DFT results

r2SCAN+D3(BJ) predicts that the (112̄0) surface of trigonal CHfNTa in No. 156 (4.6 Å thick film) has a work function of 4.0 eV.